RuPdGa2(110) surface (P4/mmm, #123), 6.5 Å thin film by r2SCAN → calculated band gap 0.00 eV